Simulation summary

compound; symmetry; functional; remark; result
orthorhombic CeTiAsO₂; Cmcm; r2SCAN; -; "electrons per atom (filled shells, Ce 5d) 1.4; band centre from the Fermi level (filled shells, Ce 5d) -4.83 eV; electrons per atom (filled shells, Ce 4f) 1.1; band centre from the Fermi level (filled shells, Ce 4f) -0.83 eV; electrons per atom (filled shells, Ti 3d) 2.5; band centre from the Fermi level (filled shells, Ti 3d) -3.78 eV"
CuTi3V2(PO4)6; P1; r2SCAN+U; -; bulk modulus 134 GPa
monoclinic Fe₂Ni₅Pd₂; C2/m; r2SCAN; metallic, and in good metals electrons carry most of the heat; "bulk over shear modulus 2.44; longitudinal sound speed 5.67 km/s; transverse sound speed 2.92 km/s; mean sound speed 3.27 km/s; Debye temperature 426 K; minimum lattice thermal conductivity 1.2 W/(m K)"
monoclinic Ca₈Fe₃N₈; C2/m; r2SCAN; -; "plasma frequency 0.96 eV; rms Fermi velocity 2.19 ×10⁵ m/s; resistivity times mean free path 121 ×10⁻¹⁶ Ω m²; lowest plasma frequency 0.61 eV; highest plasma frequency 1.17 eV; resistivity times mean free path along best axis 80.3 ×10⁻¹⁶ Ω m²"
C4H9O3ReS; P212121; r2SCAN+rVV10; -; distance to the next valence band 0.00 eV
orthorhombic Cu₂HgGeTe₂Se₂; Fmm2; r2SCAN+rVV10; -; band centre from the Fermi level (filled shells, Se 4p) -3.75 eV
CaCuO2; Cmcm; r2SCAN+U; -; "electrons per atom (filled shells, Cu 3d) 9.2; band centre from the valence band top (filled shells, Cu 3d) -3.93 eV; electrons per atom (filled shells, O 2p) 5.3; band centre from the valence band top (filled shells, O 2p) -2.70 eV"
tetragonal CuAlGeTe₄; I4̄; r2SCAN with spin–orbit coupling; -; "valence split off energy 0.62 eV; valence spin splitting 0.00 meV; valence spin splitting coefficient α 0.23 eV Å; conduction spin splitting 0.00 meV; conduction spin splitting coefficient α 0.12 eV Å"